r²SCAN+rVV10 with HSE06 band edges gives a vertical InSe/SnSe heterostructure of monolayers (remark: this method failed a lab check: barrier for holes) a hole barrier from the lower sheet into the upper of 1.72 eV. r²SCAN+rVV10 with HSE06 band edges gives a vertical CH/arsenene heterostructure of monolayers (remark: this method failed a lab check: barrier for holes) a hole barrier from the lower sheet into the upper of -0.265 eV. r²SCAN+rVV10 with HSE06 band edges predicts that a vertical WSeS/GeSe heterostructure of monolayers (remark: this method failed a lab check: barrier for holes) has a hole barrier from the lower sheet into the upper of 0.870 eV. r²SCAN+rVV10 with HSE06 band edges predicts that SnSe on PbI2 (remark: this method failed a lab check: barrier for holes) has a hole barrier from the lower sheet into the upper of -2.11 eV.